compound & symmetry & theory & real part of the dielectric function at 633 nm & imaginary part of the dielectric function at 633 nm \\
\hline
BaPtAgIn & R3m & r2SCAN meta-GGA & -5.7 & 7.0 \\
Al3Hf2Ir & #194 & r2SCAN meta-GGA & 2.2 & 21 \\
LaSi2Zn & #141 & r2SCAN meta-GGA & -6.2 & 22 \\
BiMg14Zn & #187 & r2SCAN meta-GGA & -32 & 17 \\
CuNa2Se2 & #36 & r2SCAN meta-GGA & 1.6 & 2.9 \\
Rh5SbY2Zn2 & #127 & r2SCAN meta-GGA & -2.8 & 20 \\
Ta2Ru5As & Pbam & r2SCAN meta-GGA & 18 & 27 \\
CuLaPd & #12 & r2SCAN meta-GGA & 2.1 & 15 \\
IrYZn & #63 & r2SCAN meta-GGA & -1.0 & 15 \\
chromium aluminum carbide & #160 & r2SCAN meta-GGA & 7.0 & 19 \\
PRuY & #62 & r2SCAN meta-GGA & 5.3 & 14 \\
AlIr2NiZn2Zr3 & #38 & r2SCAN meta-GGA & 5.1 & 24 \\
MgZn17Zr & #160 & r2SCAN meta-GGA & -0.83 & 36 \\
GaGe2La4 & #122 & r2SCAN meta-GGA & 3.0 & 16 \\
Ca2Ge3Pd4Zn & #115 & r2SCAN meta-GGA & -10 & 11 \\
Ru4SnY5 & #123 & r2SCAN meta-GGA & -2.5 & 15 \\